Computed values

Calculations on Co in place of Sc at the Al3Sc(111)/2L graphene coincidence interface (1 solute atom/0.87 nm², supercell matching 3:16 surface cells, rotation θ = 30°, ε(graphene) = 1.8%, 1.8%) with rev-vdW-DF2 (remark: not checked against measurements; an idealized interface, with no sites tried inside the graphene) yield a lowest segregation energy, referenced to a substitutional site in bulk Al3Sc (negative values favour segregation) of -0.49 eV.

Calculations on nickel atom in place of scandium at the Σ5 [001](310) symmetric tilt grain boundary in L12 Al3Sc (Sc-site substitution at the loosest site, GB area per solute 1.06 nm²) with DFT-r2SCAN (remark: not checked against measurements; the solute relaxes over 1 Å off that site) yield a bulk-to-segregation-site energy difference for the solute, substitutional in bulk Al3Sc as reference (negative = exothermic segregation) of -0.10 eV.

With DFT-r2SCAN, we obtain for substitutional P on the Sc site at the Al3Sc(111)/Ti(0001) coincidence interface (on the Sc site 2.9 Å from the interface, 1 solute atom per 0.87 nm², 1:4 surface cell match, 0° rotation, Ti strained by -1.6% and -1.6%) (remark: not checked against measurements; an idealized interface, with no sites tried inside the Ti; the solute relaxes over 1 Å off that site) a bulk-to-segregation-site energy difference for the solute, substitutional in bulk Al3Sc as reference (negative = exothermic segregation) of -0.19 eV.